{"formula": "ordered Cd₀.₅Zn₀.₅Sb", "sg": "P2₁2₁2₁, No. 19", "xc": "r2SCAN+rVV10", "mass per unit volume [g/cm^3]": 6.63, "decomposition energy ΔEd (compound minus competing phases) [meV/atom]": 21, "cohesion energy [eV/atom]": 2.20}